InGaSb2 [P3m1] (-2% biaxial strain in the (10-10) plane) was studied in LDA, where its lowest optical phonon frequency at Γ (imaginary shown as negative) equals 19.75 cm⁻¹.
Within PET-OMat-S (machine-learned potential), ZnHgSe2 [P3m1] is found to have a lowest optical phonon frequency at Γ (imaginary shown as negative) of 33.04 cm⁻¹.
Zn4MgCaAs4 [P2/m] was studied in PBEsol+D3(BJ), where its lowest optical phonon frequency at Γ (imaginary shown as negative) equals 58.26 cm⁻¹.
Within PET-OMat-S (machine-learned potential), Hg5SeTe4 [Imm2] is found to have a lowest optical phonon frequency at Γ (imaginary shown as negative) of 19.43 cm⁻¹.
Measurements on unstrained CuBr (F-43m) find a refractive index of 2.201 (at 488 nm). Measurements on unstrained CuBr (phase not stated) find an electronic permittivity of 4.06 (background dielectric constant at exciton resonance). Within PBE+D3(BJ), cuprous bromide-IV (biaxially strained by +0.75% in the (001) plane) (remark: doubtful: the cell may not be fully relaxed) is found to have a lowest optical phonon frequency at Γ (imaginary shown as negative) of 59.69 cm⁻¹, an average ε∞ of 5.523 and a direction-averaged n(0) of 2.350.
Within rev-vdW-DF2, SnBaO2 [P4/nmm] is found to have a lowest optical phonon frequency at Γ (imaginary shown as negative) of -150.4 cm⁻¹.
Within GGA-PBE, SnGeN2 [R3m] is found to have a lowest optical phonon frequency at Γ (imaginary shown as negative) of 90.16 cm⁻¹, an average ε∞ of 7.813 and a direction-averaged n(0) of 2.795.
Experimentally, unstrained AlN (P63mc) has an electronic permittivity of 4.6. Within r²SCAN+D3(BJ)-ATM, wurtzite aluminum nitride [P6_3mc] (shear strain of +2.4% between the [0001] and [1-100] directions) is found to have a lowest optical phonon frequency at Γ (imaginary shown as negative) of 249.2 cm⁻¹ and an average ε∞ of 4.193.
Ga8P5As2Sb [R3m] was studied in PET-OMat-S (machine-learned potential), where its lowest optical phonon frequency at Γ (imaginary shown as negative) equals 32.54 cm⁻¹.
rutile titania (biaxially strained by +0.5% in the (001) plane) was studied in LDA, where its lowest optical phonon frequency at Γ (imaginary shown as negative) equals 92.93 cm⁻¹.
Within EAM (force field), Co3Cu5 [P-6m2] is found to have a lowest optical phonon frequency at Γ (imaginary shown as negative) of -79.70 cm⁻¹.
MoWSe4 [P-6m2] (biaxially strained by +3.6% in the (0001) plane) was studied in PBE+D3(BJ), where its lowest optical phonon frequency at Γ (imaginary shown as negative) equals 26.25 cm⁻¹.
Within GGA-PBEsol, CuLi2Sb [F-43m] ((001) biaxial strain, ε∥ = +2%, ε⊥ = 0) is found to have a lowest optical phonon frequency at Γ (imaginary shown as negative) of 118.1 cm⁻¹.
In2AsSb [P3m1] (biaxially strained by +3% in the (0001) plane) was studied in GGA-PBE, where its lowest optical phonon frequency at Γ (imaginary shown as negative) equals 31.45 cm⁻¹.
Within PET-OMat-S+D3(BJ) (machine-learned potential), TiSiC2 [R3m] (biaxially strained by -0.75% in the (0001) plane) is found to have a lowest optical phonon frequency at Γ (imaginary shown as negative) of 145.6 cm⁻¹.
Within GFN1-xTB (tight binding), Ge5Si [P3m1] (-2% biaxial strain in the (0001) plane) is found to have a lowest optical phonon frequency at Γ (imaginary shown as negative) of 46.39 cm⁻¹.
Within PBE+D3, AlZn [R-3m] (biaxially strained by +2% in the (0001) plane) is found to have a lowest optical phonon frequency at Γ (imaginary shown as negative) of 109.0 cm⁻¹.
Within rev-vdW-DF2, SiCO4 [Cmmm] is found to have a lowest optical phonon frequency at Γ (imaginary shown as negative) of -680.9 cm⁻¹.
Within PET-OMat-S (machine-learned potential), AlInO3 [P6_3/mmc] (uniaxial [0001] strain of +0.5%) is found to have a lowest optical phonon frequency at Γ (imaginary shown as negative) of 90.73 cm⁻¹.
BiAg3 [Pm-3m] was studied in GGA-PBE, where its lowest optical phonon frequency at Γ (imaginary shown as negative) equals 57.64 cm⁻¹.
Within rigid-ion Morse (force field), ZrSnSi2O8 [I-4m2] is found to have a lowest optical phonon frequency at Γ (imaginary shown as negative) of 134.2 cm⁻¹.
Within GGA-PBE, Rb2Cs2Cl3Br [P4mm] ((100) biaxial strain, ε∥ = +1.6%, ε⊥ = 0) is found to have a lowest optical phonon frequency at Γ (imaginary shown as negative) of 21.37 cm⁻¹ and an average ε∞ of 2.673.
Al3Ga2YN6 [Cm] was studied in PET-MAD-S 1.6 (machine-learned potential), where its lowest optical phonon frequency at Γ (imaginary shown as negative) equals 100.9 cm⁻¹.
Zn3Ba2As2O2 [I4/mmm] (fixed Sr2Zn3As2O2 cell) was studied in SevenNet-0 (machine-learned potential), where its lowest optical phonon frequency at Γ (imaginary shown as negative) equals 44.15 cm⁻¹.
Within MACE-MPA-0 (machine-learned potential), SnAgAu2 [Amm2] is found to have a lowest optical phonon frequency at Γ (imaginary shown as negative) of 27.52 cm⁻¹.
AlGa4InP6 [R3] (biaxially strained by +1% in the (0001) plane) was studied in GGA-PBEsol, where its lowest optical phonon frequency at Γ (imaginary shown as negative) equals 68.96 cm⁻¹.
Within GGA-PBEsol, NbW [Cmmm] is found to have a lowest optical phonon frequency at Γ (imaginary shown as negative) of 169.2 cm⁻¹.
Al4SbPAs2 [Pm] (-0.75% uniaxial strain along [001]) was studied in GFN1-xTB (tight binding), where its lowest optical phonon frequency at Γ (imaginary shown as negative) equals -34.08 cm⁻¹.
Within GGA-PBEsol, BaPtSi3 [I4mm] is found to have a lowest optical phonon frequency at Γ (imaginary shown as negative) of 117.2 cm⁻¹.
Sn3Ge [P-4m2] ((001) biaxial strain, ε∥ = -2.4%, ε⊥ = 0) was studied in PET-OMAD-S (machine-learned potential), where its lowest optical phonon frequency at Γ (imaginary shown as negative) equals 33.06 cm⁻¹.
Within SevenNet-l3i5 (machine-learned potential), VYLi4O6 [C2] is found to have a lowest optical phonon frequency at Γ (imaginary shown as negative) of 65.93 cm⁻¹.
Within LDA, Pb3Si5 [Amm2] is found to have a lowest optical phonon frequency at Γ (imaginary shown as negative) of 17.51 cm⁻¹.